Pr4Si3S12 in #161 by r2SCAN -> average Bader charge of Pr 2.02 e, average Bader charge of Si 2.71 e, average Bader charge of S -1.35 e
Al2InAg2 in #127 by r2SCAN -> C_abs/V of a small sphere in water (400–700 nm) 7.8 μm²/μm³, C_abs/V of a small sphere in water (700–1350 nm) 2.2 μm²/μm³